Computed values

* gas-phase ion-pair formation e⁻ + WO2(OiPr)2 → WO(OiPr)2⁺ + O⁻ + e⁻: PBE0-D3(BJ)//ωB97X-D3(BJ) (remark: not checked against measurements) thermochemical threshold at 0 K 12.39 eV
* the gas-phase dissociative ionization e⁻ + CF2ClBr → CF2Br + Cl⁺ + 2 e⁻: CCSD(T)//ωB97X-D3(BJ) thermochemical threshold at 0 K 16.31 eV
* perovskite-type CaTiO$_{3}$ co-doped on the Ti sublattice with 1 Y and 1 Ta per 8 formula units, relaxed to zero stress, lowest-energy configuration sampled, SG P1: r2SCAN+rVV10 (remark: not checked against measurements) effective co-ordination number of titanium 5.6, maximum Ti displacement from the ideal position 0.13 angstrom, average length of the bonds to tantalum 1.980 angstrom, minimum bond length around Ta 1.936 angstrom, effective co-ordination number of tantalum 5.9, maximum Ta displacement from the ideal position 0.02 angstrom
* a-SiOCN containing 11 at.% H (Si$_{40}$O$_{40}$N$_{18}$C$_{10}$H$_{14}$ cell), reaction Si-O + NH3 → Si-NH2 + H-O of one molecule with one Si-O bond, attack on Si bonded to 4 O, cleaving one typical 1.64 Å bond to O that bridges 2 Si at 114°: PBE0-D3(BJ) on r2SCAN+rVV10 geometries (remark: barely checked against measurements; the glass is a bond-switching model; probably about 0.2 eV too low, to judge by coupled cluster on molecules; the search may have missed a lower form) energy of the activated complex relative to the free gas and the bare glass 1.88 eV, activation energy relative to the molecule's lowest-energy state next to the bond 2.25 eV
* a free-standing (-111) film of 6 cation layers cut from monoclinic (P21/c) HfO2, bare, doped with 1 Zr for Hf per 44 Å² cell, dopants in the outermost cation layer: r2SCAN+rVV10 (remark: not checked against measurements) solution energy (taking up monoclinic ZrO2 and giving off monoclinic HfO2) -0.155 eV per Zr, change in vacuum-level discontinuity on dopant incorporation (surface near the dopants minus remote surface) -0.05 eV
* β-Ga$_{2}$O$_{3}$ in C2/m, monoclinic, point defect V$_\text{O}$, charge 0, on the O site with 3 Ga at 1.84 to 1.94 Å, atom: Ga with 5 O at 1.90 to 2.03 Å, 2.1 Å from the defect: PBEsol ΔSCF on r2SCAN geometries (remark: such values missed their lab check, which had only other elements) gallium 2p core-electron binding energy minus its value at the same site in the defect-free lattice 0.29 eV, Ga 2p core-level shift with respect to the site-averaged pristine bulk value 0.22 eV
* the second intermediate in the aqueous cleavage of the Si-O bond of Si(OH)3-OCH3 (a cluster model of deposited SiO2) by water, 3 further explicit waters, in pure water, associative path; at this point: adduct: B3LYP-D4/C-PCM Si-O bond distance (bond to the leaving group) 2.059 angstrom
* NH$_{3}$ on C(111):H (diamond, one H per topmost C), 1.14 intact molecules per nm²: rev-vdW-DF2//r2SCAN+rVV10 (remark: not checked against measurements) energy of adsorption, negative when adsorption is favorable -0.12 eV
* monoclinic CuAl (201) in C2/m, monoclinic, outer planes as cut: Al/Al/AlCu/Cu3 at depths of 0.0/0.7/0.8/1.5 Å, axes: 12.1 × 4.1 × 6.9 Å: RPBE//rev-vdW-DF2 (remark: not checked against measurements) electron work function 4.34 eV
* amorphous InGaO_x (In/Ga = 1/1), O atom (bonded to 4 In; 2.58 Å from the defect) at an O vacancy holding one H (charge +1; as H on metal; the missing O was bonded to 2 In and 1 Ga; nearest metals In at 1.8 Å, In at 2.0 Å, Ga at 2.8 Å, In at 3.6 Å and Ga at 3.7 Å): HSE06 on r2SCAN geometries (remark: such values missed their lab check; a learned potential made the glass; includes a lasting rearrangement of the glass) electric quadrupole coupling constant C_Q of the O-17 nucleus -2.45 MHz
* CHCHCHCHCHCHCCH(a) → CHCHCHCHCCH(a) + C$_{2}$H$_{2}$(a), θ-CuAl$_{2}$(001), Al termination: optB88-vdW//rev-vdW-DF2 (remark: the same calculation in rev-vdW-DF2 missed its lab check; the surface itself rearranges) barrier height from the adsorbed reactant to the transition state 1.56 eV
* methylated a-SiO$_{2}$ representing SiOCH, with surface densities of 2.8 nm⁻² for Si-CH$_{3}$ and 1.4 nm⁻² for OH, reaction O-H* + RuCpEt(CO)2 → O-Ru(C5H5)(CO)2* + C2H6 (RuCpEt(CO)2 = dicarbonyl(cyclopentadienyl)(ethyl)ruthenium) at a full inhibitor layer of (dimethylamino)trimethylsilane (bound by SiMe3(NMe2) + H* → SiC3H9* + C2H7N; 0.7 per nm²), in-plane cell area 1.45 nm²: rev-vdW-DF2//r2SCAN+rVV10 (remark: not checked against measurements; a higher saddle may lie on the way; an unconfirmed saddle; one patch of a glass that a learned potential made; the slab may have a lower form) E$_{TS}$ relative to the separated reactants 2.19 eV, activation barrier from the adsorbed state 2.75 eV, inhibitor-induced shift in transition-state energy (inhibited minus uninhibited surface, each at its best site) 1.34 eV
* monoclinic HfO$_{2}$ (001) in P2$_{1}$/c, monoclinic, baddeleyite structure, axes a < b < c, β = 100°, 15.6 Å slab, cut between atomic planes 0.21 Å apart, with O outermost on both sides, reconstructed in a cell of 5.11 × 10.36 Å, on one of the slab's two faces, for the O atom 0.21 Å below the outermost atom: r²SCAN q$_{Bader}$ -1.26 e, shortest O-Hf interatomic distance 1.959 angstrom
* reaction Co(iPr-dad)2* → Co(CH3CH(CH3)NCHCNCH(CH3)CH3)(iPr-dad)* + H* on Si-terminated CoSi2(111), iPr-dad: 1,4-diisopropyl-1,4-diazabutadiene: rev-vdW-DF2 (remark: this method missed its lab check) barrier height from the adsorbed reactant to the transition state 0.79 eV, E$_{TS}$ − E(gas-phase reactant) -0.71 eV
* amorphous mixed oxide of indium, gallium and zinc in the atomic proportions 4:1:1, O atom (bonded to 4 In; 3.29 Å from the defect) at an O vacancy (charge 0; the missing O was bonded to 3 In and 1 Ga; nearest metals Ga at 1.5 Å, In at 1.8 Å, In at 2.3 Å, In at 2.8 Å and In at 3.8 Å): LAK on r2SCAN geometries (remark: such values missed their lab check; a learned potential made the glass) electric quadrupole coupling constant C_Q of the O-17 nucleus -2.04 MHz
* surface reaction Rh(CH$_{2}$CHCH$_{2}$)$_{3}$_ads → Rh(CH$_{2}$CHCH$_{2}$)$_{2}$(CH$_{2}$CHCH)_ads + H_ads on Rh(111) with 5.7 × 10¹⁴ cm⁻² of preadsorbed NH, slab cell with a surface area of 1.57 nm²: rev-vdW-DF2 (remark: this method missed its lab check on clean surfaces' barriers; the barrier may be too low, as DFT didn't follow the whole path; DFT didn't follow the whole path) barrier height from the adsorbed reactant to the transition state 0.92 eV
* a free-standing (011) film of 8 cation layers cut from polar orthorhombic (Pca21) ZrO2, polar axis c, with 3 H2O taken up on each face per 38 Å² cell: one-shot HSE06 on r2SCAN+rVV10 orbitals and geometries (remark: not checked against measurements) parent-crystal ΔE vs. bulk monoclinic (P21/c) 62.4 meV per cation
* aqueous conversion of [Ba(OH)(H2O)7]⁺ (distorted dodecahedral, singlet) to [Ba(OH)(H2O)5]⁺ (octahedral, singlet), H₂O(l) used to balance the equation: LC-ωPBE-D3(BJ)/SMD//B3LYP-D4 with no outer waters (remark: not checked against measurements) Gibbs energy change under standard-state conditions at 25 °C -0.1 kJ mol⁻¹
* amorphous InGaZnO$_{4}$ generated with a cooling rate of 3 K/ps, O atom (bonded to 1 In, 1 Ga and 1 Zn at 1.81 to 2.20 Å), defect-free quenched configuration #1: r²SCAN (remark: such values missed their lab check; a learned potential made the glass; the sign means little, as η is near 1) electric quadrupole coupling constant C_Q of the O-17 nucleus 4.55 MHz, electric-field-gradient (EFG) asymmetry η 0.94
* monoclinic (P21/c) HfO2 with Sm on 12.5% of the cation sites and compensating vacancies on 3.12% of the O sites, stress-free, one quasi-random Hf28Sm4O62 cell: HSE (remark: not checked against measurements; 4f levels left out) calculated energy gap (counting any defect levels) 5.35 eV
* C adatom on Si-terminated IrSi(011) (b < a < c setting): rev-vdW-DF2 net Bader charge of the adsorbate -1.60 e, work function change upon adsorption at one adsorbate per 1.57 nm² 0.06 eV, ω$_{max}$ of the adsorbate (harmonic) 751 cm^-1
* amorphous In-Zn oxide (In:Zn = 1:3), Zn atom (bonded to 4 O; 2.99 Å from the defect) at an O vacancy (charge +2; the missing O was bonded to 2 In and 2 Zn; nearest metals Zn at 1.8 Å, Zn at 2.4 Å, In at 2.6 Å, Zn at 2.6 Å and In at 2.7 Å): LAK on r2SCAN geometries (remark: such values missed their lab check; a learned potential made the glass) ⁶⁷Zn quadrupole coupling C_Q (eQV_zz/h) 18.9 MHz
* Sr-Ge co-doped wurtzite AlN with 12.5% Sr and 12.5% Ge on the cation sites, unstressed, disorder represented by a single Al$_{36}$Sr$_{6}$Ge$_{6}$N$_{48}$ quasirandom cell: HSE (remark: this method missed its lab check) calculated energy gap (counting any defect levels) 2.60 eV
* the gas-phase dissociative electron attachment e⁻ + HfO2 → HfO⁻ + O: ωB97M-V//ωB97X-D3(BJ) (remark: not checked against measurements) thermochemical threshold at 0 K 4.75 eV
* amorphous InGaO_x (In/Ga = 2/1), O atom (of those within 4 Å) whose 1s level changes most at interstitial H (charge -1): HSE06 ΔSCF on r2SCAN geometries (remark: not checked against measurements; a learned potential made the glass; some sites include a lasting rearrangement of the glass; most sites probably have a lower form) 1σ of the O 1s CLS (N = 8 sites) 0.36 eV
* Si–O bond scission in aqueous Si(OSiH$_{3}$)(OH)$_{2}$-OSiH$_{3}$, a molecular model of SiO$_{2}$, by H2O with the aid of HF, extra explicit waters: 3, etchant: 1 M, mechanism: associative: ωB97M-V/SMD//B3LYP-D4 (remark: this method missed its lab check) electronic energy of the third saddle point (Si-O breaking) relative to the separated-reactant limit 13.0 kJ mol⁻¹, electronic energy ΔE of the product complex referenced to the free reactants -29.8 kJ mol⁻¹
* rutile-type TiO$_{2}$ with 1 Zr substituted for Ti per 8 formula units, stress-free, space group C2/m, the ideal rutile cell's axes a ≤ b: LDA (remark: the same calculation in r2SCAN+rVV10 missed its lab check; undoped rutile TiO2 comes out much too soft) soft-mode wavenumber along a 55 cm^-1, b-axis soft-mode frequency 55 cm^-1, soft-mode frequency along the c axis 88 cm^-1, soft-mode fraction of the ionic dielectric constant along a 0.33, b-axis soft-mode contribution normalized to the b-axis ionic dielectric constant 0.33, proportion of the ionic dielectric response along c arising from the soft phonon 0.50
* reaction HF + SiF$_{2}$(GeH$_{3}$)$_{2}$ → SiF$_{3}$(GeH$_{3}$) + GeH$_{4}$ in aqueous solution, 1 M undissociated species in pure water, implicit solvent only: ωB97M-V/SMD//B3LYP-D4 (remark: checked against only a few measurements; the continuum hydrates HF too weakly) change in Gibbs energy on reaction at 25 °C -140.5 kJ mol⁻¹, electronic energy difference ΔE$_{el}$ (products minus reactants) -133.1 kJ mol⁻¹
* fcc Ir in Fm-3m, Si migration by the vacancy mechanism, path: the lowest for long-range travel, on Ir's site, paired with a vacancy of Ir: r²SCAN (remark: the same calculation in PBEsol missed its lab check) lowest eigenvalue of the saddle-point elastic dipole tensor relative to the orientation-averaged ground state (positive for lattice expansion) 2.6 eV, intermediate principal value of the saddle-point elastic dipole tensor relative to the orientation-averaged ground state (positive = expansive) 2.7 eV, maximum eigenvalue of the elastic dipole difference P$_{saddle}$ − ⟨P$_{gs}$⟩, with ⟨ ⟩ the average over orientations (positive = expansive) 15.7 eV
* gas-phase dissociation Ti(NH2)2(NMe2)2⁻ → Ti(NH2)2(NMe2)⁻ + NMe2: ωB97M-V//ωB97X-D3(BJ) (remark: not checked against measurements; a ground state's spin is unsure; spin-contaminated) 0 K dissociation energy 3.60 eV
* monoclinic (P21/c) HfO2 with Ca on 3.12% of the cation sites and compensating vacancies on 1.56% of the O sites, stress-free, one quasi-random Hf31CaO63 cell: LDA (remark: not checked against measurements) E − E_Pca2_1 -43.2 meV per formula unit
* gas-phase reaction SnMe3(tBu) → SnHMe3 + Me2C=CH2: r2SCAN-D4//PBE0-D3(BJ) (remark: not checked against measurements) enthalpy of activation at 298 K (one step) 307.2 kJ mol⁻¹